[LAK on r2SCAN geometries] amorphous In-Ga-Zn-O (In:Ga:Zn = 3:1:2), In atom (bonded to 6 O; 3.82 Å from the defect) at an O vacancy (charge 0; the missing O was bonded to 1 In and 2 Zn; nearest metals Zn at 1.7 Å, Zn at 1.8 Å, In at 1.8 Å, In at 3.2 Å and Ga at 3.5 Å) (remark: such values missed their lab check, which had only other elements; a learned potential made the glass): quadrupole coupling C_Q of ¹¹⁵In = -246 MHz
[PBEsol ΔSCF on r2SCAN+rVV10 geometries] clean (111) surface of palladium, Ga atom (in CH3Ga; bonded to C, and to 3 Pd of the surface) of reacted GaMe3 (split into CH3Ga (on Pd) and 2 × CH3 (on Pd)), at a coverage of 0.95/nm² (remark: not checked against measurements; other products may be lower): core-level Ga 2p3/2 binding-energy shift (relative to Ga bonded to 3 C in gaseous GaMe3, after adding the adsorbate-free surface's work function) = -1.48 eV